Calculated properties

| compound | symmetry | functional | remark | enthalpy of formation [eV atom⁻¹] |
|---|---|---|---|---|
| ZrAuAl | P63mc | PBEsol | - | -0.7 |
| Ca2OS | R-3m | optB88-vdW | - | -2.9 |
| BaAsH | P2₁/m | PBEsol | - | -0.7 |
| InKFr₂H₂F₄ | I4/mmm | PET-MAD-S 1.6 (machine-learned potential) | - | -2.1 |
| Ga₆N₅As | P31m | r²SCAN | - | -0.5 |
| InCu₃Sb | P6̄m2 | r²SCAN | - | 0.1 |
| NiMoGe | Imma | HSE06 | doubtful: it includes the strain energy of another functional's geometry | -0.1 |
| InSc₄YN₆ | Pmmm | vdW-DF3-opt2 | - | -1.7 |